{"formula": "intermetallic Sm₂Pd₅Cu₅ (1 1 2)", "sg": "Cmmm", "xc": "DFT (r2SCAN)", "surface energy σ [J m-2]": 1.54}
{"formula": "titanium nitride (Ti₄N)", "sg": "C2/m", "case": "(2 0 -1) facet, sites: 1", "xc": "RPA, on RPBE's structures", "H adsorption energy (RPA) [eV]": -1.16}
{"formula": "Sr₂ZnAsP", "sg": "Cmc2₁", "xc": "DD-r2SCANH with spin-orbit coupling", "minimum direct energy gap less the fundamental gap with the dielectric-dependent hybrid DD-r²SCANH [eV]": 0.00}
{"formula": "intermetallic TiMn₂Al₅ (1 1 2)", "sg": "I4/mmm", "xc": "DFT (r2SCAN)", "workfunction [eV]": 4.18}